Computed values

With HSE06, we obtain for V_O + H near the interface of a-HfO2 on a-InGaZn4O7 (1.8 Å deep in a-HfO2, measured from interface 1) (remark: one site in one model; the passivant doesn't stay bonded at the defect) a net spin polarization N↑ − N↓ in charge state +3 of 0.00 μ_B, a shortest bond length of the H atom, to O, charge state +3 of 0.972 Å and an IAO charge of the H atom, charge state +3 of 0.37 e. Calculations on near-interface N_O after H addition in a stack of amorphous Al2O3 on (001)-oriented bixbyite In2O3 (located in bixbyite-type In2O3 at a distance of 7.2 Å from interface 1) with HSE06 (remark: one site in one model; the passivant doesn't stay bonded at the defect) yield a net spin polarization N↑ − N↓ in charge state +3 of 1 μ_B and a largest local magnetic moment by Hirshfeld analysis, on N, charge state +3 of 0.56 μ_B. Calculations on an O vacancy near the interface of amorphous HfO2 on amorphous Al2O3 (4.2 Å into the amorphous Al2O3 from interface 2, at a site bonded to 3 Al) with HSE06 (remark: one site in one model) yield a net spin polarization N↑ − N↓ in charge state +1 of 1 μ_B, a shortest Al-Al distance across the vacancy in charge state +1 of 2.74 Å and a largest local magnetic moment by Hirshfeld analysis, on Al, charge state +1 of 0.25 μ_B. With HSE06, we obtain for a three-coordinated Si dangling-bond site (all three neighbours O) near the interface of SiO2 on a Si(001) substrate, interface model 4 (3.3 Å deep in a-SiO2, measured from interface 1) (remark: one site in one model) a net spin polarization N↑ − N↓ in charge state -1 of 0.00 μ_B, a shortest bond length of the Si atom, to O, charge state -1 of 1.714 Å, an IAO charge of the Si atom, charge state -1 of 0.91 e and a largest local magnetic moment by Hirshfeld analysis, on Si, charge state -1 of -0.13 μ_B. With HSE06, we obtain for interstitial H near the interface of amorphous Al2O3 on β-Ga2O3(-201) (depth of 1.2 Å in amorphous Al2O3 from interface 2, 1 O neighbor(s) in charge state +1, 1 Ga neighbor(s) in charge state -1) (remark: one site in one model) a net spin polarization N↑ − N↓ in charge state +1 of 0.00 μ_B, a shortest bond length of the H atom, to O, charge state +1 of 0.970 Å and an IAO charge of the H atom, charge state +1 of 0.41 e. With HSE06, we obtain for interstitial H near the interface of pseudomorphic Si0.5Ge0.5 on Si(001) (6.8 Å into the Si from interface 1, bonded to 2 Si at charge +1, bonded to 1 Si at charge -1) (remark: one site in one model) a net spin polarization N↑ − N↓ in charge state -1 of 0.00 μ_B, a shortest bond length of the H atom, to Si, charge state -1 of 1.714 Å and an IAO charge of the H atom, charge state -1 of -0.24 e. Calculations on N on Se's site in free-standing monolayer WSSe (Janus 2H) with HSE06 (remark: such sites, shapes and spins missed their lab check) yield a total magnetic moment (spin only) in charge state -1 of 0.0 μ_B, a shortest N–W bond length, charge state -1 of 2.01 Å and a QB(N) at q = -1 of -1.33 e. Calculations on an N vacancy with added F near the interface of Al2O3 on GaN(0001) (1.5 Å into the GaN from its (0001) gallium-face interface with Al2O3 (interface 1)) with HSE06 (remark: one site in one model) yield a net spin polarization N↑ − N↓ in charge state +2 of 0.00 μ_B, a shortest bond length of the F atom, to Ga, charge state +2 of 2.061 Å and an IAO charge of the F atom, charge state +2 of -0.45 e. With HSE06, we obtain for V_O + N near the interface of a-Al2O3 on a-InGaZnO4 (2.4 Å deep in a-InGaZnO4, measured from interface 1) (remark: one site in one model) a net spin polarization N↑ − N↓ in charge state 0 of 1 μ_B, a shortest bond length of the N atom, to Zn, charge state 0 of 1.941 Å, an IAO charge of the N atom, charge state 0 of -0.81 e and a largest local magnetic moment by Hirshfeld analysis, on N, charge state 0 of 0.79 μ_B. Calculations on interstitial nickel within the layer of free-standing single-layer 2H-MoSe2 with HSE06 (remark: the same atoms are lower as another defect; such sites, shapes and spins missed their lab check) yield a total magnetic moment (spin only) in charge state +1 of 1 μ_B, a shortest Ni–Se bond length, charge state +1 of 2.27 Å, a QB(Ni) at q = +1 of -0.03 e, a total magnetic moment (spin only) in charge state 0 of 0.0 μ_B, a shortest Ni–Se bond length, charge state 0 of 2.25 Å and a QB(Ni) at q = 0 of -0.10 e. With HSE06, we obtain for substitutional C on the S site in freestanding 1T-HfS2 monolayer (remark: the same atoms are lower as another defect; such sites, shapes and spins missed their lab check) a total magnetic moment (spin only) in charge state +2 of 0.0 μ_B, a shortest C–S bond length, charge state +2 of 1.71 Å, a QB(C) at q = +2 of -0.89 e, a total magnetic moment (spin only) in charge state +1 of 1 μ_B, a shortest C–S bond length, charge state +1 of 1.81 Å and a QB(C) at q = +1 of -1.16 e. With HSE06, we obtain for O interstitial (O_i) near the interface, o-HfO2(100) on a-SiO2 (1.3 Å into the amorphous SiO2 from interface 1, bonded to 1 O + 1 Si at charge 0, bonded to 1 Hf + 1 Si at charge -2) (remark: one site in one model) a net spin polarization N↑ − N↓ in charge state -2 of 0.00 μ_B, a shortest bond length of the O atom, to Si, charge state -2 of 1.592 Å and an IAO charge of the O atom, charge state -2 of -0.89 e.